Calculated properties

[r2SCAN+rVV10] AuBa3P (space group P2_1/m), 197Au nuclear gamma resonance (NGR) spectrum: nuclear quadrupole splitting of Au = 1.42 mm/s, electric field gradient (EFG) Vzz at gold nuclei = 12.5 ×10²¹ V/m², gold electric field gradient (EFG) asymmetry parameter = 0.64
[r2SCAN+rVV10] IrNi5Se12 (space group C2/m), 193Ir nuclear gamma resonance (NGR) spectrum: nuclear quadrupole splitting of Ir = 1.94 mm/s, electric field gradient (EFG) Vzz at iridium nuclei = 12.6 ×10²¹ V/m², iridium electric field gradient (EFG) asymmetry parameter = 0.01
[r2SCAN meta-GGA] AuRh5Ti6 (space group Immm), 197Au nuclear gamma resonance (NGR) spectrum: nuclear quadrupole splitting of Au = 0.85 mm/s, electric field gradient (EFG) Vzz at gold nuclei = 8.01 ×10²¹ V/m², gold electric field gradient (EFG) asymmetry parameter = 0.15
[r2SCAN meta-GGA] AuNbZr2 (space group P4/mmm), 197Au nuclear gamma resonance (NGR) spectrum: nuclear quadrupole splitting of Au = -2.85 mm/s, electric field gradient (EFG) Vzz at gold nuclei = -26.9 ×10²¹ V/m², gold electric field gradient (EFG) asymmetry parameter = 0.00
[r2SCAN+rVV10] Au2HfBr6 (space group C2/c), 197Au Mössbauer spectrum: nuclear quadrupole splitting of Au = -3.26 mm/s, electric field gradient (EFG) Vzz at gold nuclei = -30.4 ×10²¹ V/m², gold electric field gradient (EFG) asymmetry parameter = 0.26
[r2SCAN meta-GGA] AuIrHf4 (space group P4/mmm), 193Ir nuclear gamma resonance (NGR) spectrum: nuclear quadrupole splitting of Ir = -1.74 mm/s, electric field gradient (EFG) Vzz at iridium nuclei = -11.3 ×10²¹ V/m², iridium electric field gradient (EFG) asymmetry parameter = 0.00
[r2SCAN meta-GGA] Au2La3O (space group C2/c), 197Au nuclear gamma resonance (NGR) spectrum: nuclear quadrupole splitting of Au = 2.14 mm/s, electric field gradient (EFG) Vzz at gold nuclei = 18.2 ×10²¹ V/m², gold electric field gradient (EFG) asymmetry parameter = 0.83
[r2SCAN meta-GGA] Ir2Ni5W2 (space group P-1), 193Ir nuclear gamma resonance (NGR) spectrum: nuclear quadrupole splitting of Ir = -1.12 mm/s, electric field gradient (EFG) Vzz at iridium nuclei = -6.75 ×10²¹ V/m², iridium electric field gradient (EFG) asymmetry parameter = 0.66
[r2SCAN meta-GGA] GaAuAg2 (space group P4/mmm), 197Au nuclear gamma resonance (NGR) spectrum: nuclear quadrupole splitting of Au = -1.13 mm/s, electric field gradient (EFG) Vzz at gold nuclei = -10.6 ×10²¹ V/m², gold electric field gradient (EFG) asymmetry parameter = 0.00
[r2SCAN meta-GGA] ZnIr2Ca3 (space group R-3c), 193Ir nuclear gamma resonance (NGR) spectrum: nuclear quadrupole splitting of Ir = -3.09 mm/s, electric field gradient (EFG) Vzz at iridium nuclei = -20.0 ×10²¹ V/m², iridium electric field gradient (EFG) asymmetry parameter = 0.00
[r2SCAN meta-GGA] Al7Ir2Mg3 (space group C2/c), 193Ir nuclear gamma resonance (NGR) spectrum: nuclear quadrupole splitting of Ir = -0.77 mm/s, electric field gradient (EFG) Vzz at iridium nuclei = -4.59 ×10²¹ V/m², iridium electric field gradient (EFG) asymmetry parameter = 0.74
[r2SCAN meta-GGA] IrMoTa2 (space group P4/mmm), 193Ir nuclear gamma resonance (NGR) spectrum: nuclear quadrupole splitting of Ir = 2.84 mm/s, electric field gradient (EFG) Vzz at iridium nuclei = 18.4 ×10²¹ V/m², iridium electric field gradient (EFG) asymmetry parameter = 0.00